{"compound": "gaseous Ir(CO)", "system": "name: carbonyliridium", "method": "binary-encounter-Bethe (BEB) theory on G0W0 levels//ωB97X-D3(BJ)", "remark": "not checked against measurements", "total cross section for ionization by electron impact at 70 eV [Å²]": 10.6, "total cross section for ionization by electron impact at 100 eV [Å²]": 10.3, "total cross section for ionization by electron impact at 200 eV [Å²]": 8.32, "total cross section for ionization by electron impact at 500 eV [Å²]": 4.99, "total cross section for ionization by electron impact at 1000 eV [Å²]": 3.05}
{"compound": "gaseous Sn(SH)4", "system": "name: tetrakis(sulfanyl)tin", "method": "binary-encounter-Bethe (BEB) theory on G0W0 levels//ωB97X-D3(BJ)", "remark": "not checked against measurements", "total cross section for ionization by electron impact at 70 eV [Å²]": 20.6, "total cross section for ionization by electron impact at 100 eV [Å²]": 19.1, "total cross section for ionization by electron impact at 200 eV [Å²]": 14.1, "total cross section for ionization by electron impact at 500 eV [Å²]": 7.77, "total cross section for ionization by electron impact at 1000 eV [Å²]": 4.59}
{"compound": "gaseous BBrI2", "system": "name: bromodiiodoborane", "method": "binary-encounter-Bethe (BEB) theory on G0W0 levels//ωB97X-D3(BJ)", "remark": "not checked against measurements", "total cross section for ionization by electron impact at 70 eV [Å²]": 16.7, "total cross section for ionization by electron impact at 100 eV [Å²]": 15.3, "total cross section for ionization by electron impact at 200 eV [Å²]": 11.1, "total cross section for ionization by electron impact at 500 eV [Å²]": 6.10, "total cross section for ionization by electron impact at 1000 eV [Å²]": 3.59}
{"compound": "gaseous TaHF3", "system": "name: trifluorohydridotantalum", "method": "binary-encounter-Bethe (BEB) theory on G0W0 levels//ωB97X-D3(BJ)", "remark": "not checked against measurements", "total cross section for ionization by electron impact at 70 eV [Å²]": 8.01, "total cross section for ionization by electron impact at 100 eV [Å²]": 8.32, "total cross section for ionization by electron impact at 200 eV [Å²]": 7.34, "total cross section for ionization by electron impact at 500 eV [Å²]": 4.73, "total cross section for ionization by electron impact at 1000 eV [Å²]": 2.98}
{"compound": "gaseous TiCl3(Me-amd)", "system": "name: trichloro(N,N'-dimethylacetamidinato)titanium", "method": "binary-encounter-Bethe (BEB) theory on Hartree-Fock orbitals with an ωB97M-V threshold", "remark": "not checked against measurements", "total cross section for ionization by electron impact at 70 eV [Å²]": 25.1, "total cross section for ionization by electron impact at 100 eV [Å²]": 24.6, "total cross section for ionization by electron impact at 200 eV [Å²]": 19.7, "total cross section for ionization by electron impact at 500 eV [Å²]": 11.6, "total cross section for ionization by electron impact at 1000 eV [Å²]": 7.03}
{"compound": "gaseous AlH3(NEtMe2)", "system": "name: (ethyldimethylamine)trihydridoaluminium (DMEAA)", "method": "binary-encounter-Bethe (BEB) theory on G0W0 levels//ωB97X-D3(BJ)", "remark": "not checked against measurements", "total cross section for ionization by electron impact at 70 eV [Å²]": 18.3, "total cross section for ionization by electron impact at 100 eV [Å²]": 17.5, "total cross section for ionization by electron impact at 200 eV [Å²]": 13.6, "total cross section for ionization by electron impact at 500 eV [Å²]": 7.83, "total cross section for ionization by electron impact at 1000 eV [Å²]": 4.71}
{"compound": "gaseous GaCl2(NEtMe)", "system": "name: dichloro(ethylmethylamido)gallium", "method": "binary-encounter-Bethe (BEB) theory on G0W0 levels//ωB97X-D3(BJ)", "remark": "not checked against measurements", "total cross section for ionization by electron impact at 70 eV [Å²]": 20.2, "total cross section for ionization by electron impact at 100 eV [Å²]": 19.7, "total cross section for ionization by electron impact at 200 eV [Å²]": 15.8, "total cross section for ionization by electron impact at 500 eV [Å²]": 9.48, "total cross section for ionization by electron impact at 1000 eV [Å²]": 5.84}
{"compound": "gaseous Mo(NtBu)2Cl", "system": "name: bis(tert-butylimido)chloromolybdenum", "method": "binary-encounter-Bethe (BEB) theory on G0W0 levels//ωB97X-D3(BJ)", "remark": "not checked against measurements", "total cross section for ionization by electron impact at 70 eV [Å²]": 36.5, "total cross section for ionization by electron impact at 100 eV [Å²]": 35.4, "total cross section for ionization by electron impact at 200 eV [Å²]": 27.9, "total cross section for ionization by electron impact at 500 eV [Å²]": 16.3, "total cross section for ionization by electron impact at 1000 eV [Å²]": 9.83}